Crystal  Space group  Case  Theory  Remark  Result
As$_{2}$CuIn$_{3}$Se$_{2}$  P-4m2, No. 115  neutral As vacancy, vs. pure elements, 32 atoms/cell  DFT-r2SCAN  -  formation energy 2.7 eV
Ag$_{3}$Ga$_{2}$ (0001)  R-3, No. 148  film thickness 10.7 Å  DFT-PBEsol  -  surface energy 0.6 J/m2
CdF$_{7}$RbZr  Cmcm, No. 63  Al substituting for Cd, substitution level 1/4  DFT-r2SCAN  doubtful: the result may have an error that comes from the set-up or the analysis  mean distance from the doped site to its 7 nearest neighbours 1.992 Å
Mn$_{4}$V$_{3}$W  Pmmm, No. 47  -  DFT-r2SCAN  -  lattice constant a 2.893 Å; lattice constant b 4.092 Å; lattice constant c 8.157 Å
Co$_{5}$Ir$_{2}$ (11-20)  R-3m, No. 166  film thickness 5.2 Å  DFT-r2SCAN  -  work function 4.6 eV
Al$_{4}$GaIn$_{3}$Sb$_{8}$  Pm, No. 6  -  r2SCAN50  -  theoretical band gap 3.0 eV
VPd2Cu  -  (110) film, about 8 Å thick, with Au for the outermost Cu  DFT-HSE06  -  density of states within about 0.2 eV of the Fermi level 0.443 states/eV per atom
GeScTe$_{3}$  -  Se substituting for Te (next to 3 Ge and 3 Sc) in a sheet, substitution level 1/12  DFT-PBEsol  -  work function 5.3 eV
Cd$_{6}$HgMgTe$_{8}$  P1, No. 1  neutral Cd vacancy (site 2 of 6), supercell of 32 atoms  optB86b-vdW  -  theoretical widest gap near the Fermi level 0.578 eV; theoretical gap between filled and empty levels 0.000 eV
Ni$_{4}$Ti (110)  I4/m, No. 87  film thickness 15.9 Å  r2SCAN+rVV10  -  surface energy 3.0 J/m2
Hf5Se4  I4/m  S substituting for Se, 1 in 12  DFT-PBEsol  -  density of states within about 0.4 eV of the Fermi level 0.491 states/eV per atom
CdMgS$_{2}$  P3m1, No. 156  neutral S vacancy (next to 3 Cd and 1 Mg), supercell of 32 atoms  DFT-r2SCAN  -  mean outward shift of the defect site's first shell of neighbours -0.123 Å; largest shift of a host atom 0.864 Å
Cl$_{6}$K$_{2}$SbTl  R3, No. 146  neutral Cl vacancy (site 1 of 2), vs. pure elements, 30 atoms/cell  DFT-PBEsol  -  formation energy 2.8 eV
Ag$_{3}$BaSb$_{2}$ (110)  C2/m, No. 12  film thickness 13.2 Å  DFT-HSE06  -  work function 3.5 eV
BrHOSr (010)  C2/m, No. 12  film thickness 6.4 Å  HISS  -  electron affinity 1.4 eV
ReTe$_{2}$  P-1, No. 2  two-dimensional crystal, 1 ML  MVS  -  electron affinity 3.9 eV